First-principles data

We ran PBEsol on HSE06 geometries on the Ta–Cl complex (Ta<sub>Zr</sub>–Cl<sub>O</sub>) in baddeleyite (ZrO<sub>2</sub>) (charge +1, spin 1/2, on the O site with 3 Zr at a mean 2.09 Å, about C1 symmetry, nucleus: Cl with 1 Ta at 2.37 Å, 2 Zr at 2.45 to 2.61 Å and 3 O at 2.63 to 2.71 Å, part of the defect, 2.37 Å from the atom with the most spin) (remark: the isotropic part lacks core polarization; in a test radical the isotropic part was over 25% off the all-electron value) and found that its Fermi contact term for ³⁵Cl is -4.13 MHz and its anisotropic ³⁵Cl hyperfine parameter b (A∥ = a + 2b) is 1.23 MHz.